DFT results

Task: estimate the r2SCANh result for ordered Sn0.75Ge0.25S (No. 146).
Answer: energy of formation -0.40 eV/atom